Simulation summary

Crystal, Symmetry, Functional, Cell volume per atom [Å^3/atom]
tetragonal Al2MnCu intermetallic, "P4/mmm, #123", DFT-PBE, 13
YIn2Cu3O6, C2/m, SevenNet-0+D3(BJ) (machine-learned potential), 14
orthorhombic FeCoPt2 intermetallic, "Pmmm, #47", EAM (force field), 13
monoclinic Ga6As2Sb3P, "Cm, #8", DFT-PBEsol, 25
tetragonal VCuOTe, "P4/nmm, #129", DFT-PBEsol, 15
tetragonal potassium sodium chloride K2NaCl3, "I4/mmm, #139", DFT-PBE, 30
orthorhombic CoNi2Cu3 intermetallic, "Pmmm, #47", DFT-PBE, 11
Fe2Ni3Al5, C2/m, PET-OMat-S (machine-learned potential), 12
Cd4Se3S, P-43m, DFT-r2SCAN, 28
monoclinic ordered GeS0.5Se0.5, "P21/m, #11", rev-vdW-DF2, 22
monoclinic ordered YTa0.5Nb0.5O4, "C2, #5", SevenNet-0 (machine-learned potential), 13
BaPb, Cmcm, DFT-PBE, 42